Formula & Space group & Functional & Result \\
\hline
2H-CoAgO$_{2}$ & - & r2SCAN+U & modulus of rigidity 60 GPa; Young modulus 162 GPa \\
Tc$_{6}$MoN & R$\bar{3}$ & DFT-r2SCAN & modulus of rigidity 138 GPa; Young modulus 362 GPa \\
Li$_{5}$SiSb$_{4}$ & P4/m & DFT-r2SCAN & modulus of rigidity 15 GPa; Young modulus 39 GPa \\
AcNaCs$_{2}$F$_{6}$ & Fm$\bar{3}$m & DFT-r2SCAN & modulus of rigidity 15 GPa; Young modulus 38 GPa \\
Al$_{3}$AgCs$_{2}$Te$_{6}$ & C2/c & DFT-r2SCAN & modulus of rigidity 10 GPa; Young modulus 27 GPa \\
V$_{2}$O$_{5}$P & I4$_{1}$/amd & r2SCAN+U & modulus of rigidity 93 GPa; Young modulus 236 GPa \\
CdPb$_{2}$SrO$_{6}$ & R3 & DFT-r2SCAN & modulus of rigidity 39 GPa; Young modulus 105 GPa \\
Tc$_{4}$MoSi$_{3}$ & I4/mcm & DFT-r2SCAN & modulus of rigidity 114 GPa; Young modulus 301 GPa \\
Ni$_{3}$NaO$_{6}$ & C2/m & r2SCAN+U & modulus of rigidity 44 GPa; Young modulus 110 GPa \\
RuReSc$_{2}$ & Fm$\bar{3}$m & DFT-r2SCAN & modulus of rigidity 35 GPa; Young modulus 96 GPa \\
FeK$_{2}$GeO$_{4}$ & I$\bar{4}$ & r2SCAN+U & modulus of rigidity 30 GPa; Young modulus 78 GPa \\
Fr$_{2}$Si$_{4}$O$_{9}$ & C2/m & DFT-r2SCAN & modulus of rigidity 20 GPa; Young modulus 48 GPa \\
Al$_{4}$BeS$_{7}$ & Cc & DFT-r2SCAN & modulus of rigidity 32 GPa; Young modulus 78 GPa \\
TiFeIrAl & F-43m & DFT-r2SCAN & modulus of rigidity 145 GPa; Young modulus 359 GPa \\
VNbB$_{2}$C & R3m & DFT-PBEsol & modulus of rigidity 192 GPa; Young modulus 476 GPa \\
NiLaAsO$_{6}$ & P6$_{3}$22 & DFT-r2SCAN & modulus of rigidity 63 GPa \\